- Ca6SeS5 (space group P-62m): TASK electron effective mass 0.55 mₑ
- In2SnGeAs2 (space group P1): MACE-MPA-0 (machine-learned potential) V/N 26.4 Å³ per atom
- Cu2ZrTe3 (space group C2/m), at p = 6 GPa: r2SCAN density of electronic states g(E) within roughly 0.4 eV on either side of the Fermi level 0.117 states/eV per atom
- Co3Ni (space group Pm-3m): PBEsol+SOC net magnetic moment μ 1.39 μ_B/atom
- AgZnInSeS2 (space group P1): r2SCAN electron effective mass 0.13 mₑ
- PtPd2Mg (space group P4/mmm): LDA V/N 14.5 Å³ per atom
- Al3PSb2 (space group P3m1), on the lattice of Ga3PSb2: PBEsol lowest optical phonon frequency at Γ (imaginary shown as negative) 32.45 cm⁻¹
- NiTa7 (space group P4/mmm), keeping the TiTa7 lattice: PBEsol lowest optical phonon frequency at Γ (imaginary shown as negative) 92.31 cm⁻¹
- HZO (HfZrO4) (space group Cmmm), at p = 12 GPa: revM06 theoretical band gap 7.60 eV
- H (space group Pa-3), at 4 GPa: QSGW theoretical smallest valence-to-conduction band gap at the same k-point 15.93 eV; vs measured: H2 (solid, P63/mmc) at ambient pressure: band gap = 15.0 eV (solid molecular hydrogen)
- SrLaRh2N2 (space group P-4m2): PET-OMat-S (machine-learned potential) ΔHf -0.79 eV atom⁻¹
- Ta2MoCN2 (space group Ama2): HSE06 ΔHf -0.74 eV atom⁻¹
- Ga3N2P (space group P31m): PBEsol (remark: without LO-TO splitting) maximum zone-center phonon frequency (no LO-TO splitting) 627 cm⁻¹
- In3Al2P2As3 (space group R3m): B3LYP Debye characteristic temperature from elastic data 322.6 K
- Y2FeZnC (space group P4/mmm), uniaxial [110] strain of +1.2%: HSE12s lowest optical phonon frequency at Γ (imaginary shown as negative) 73.38 cm⁻¹
- ScZrN (space group P3m1): r2SCAN V/N 16.3 Å³ per atom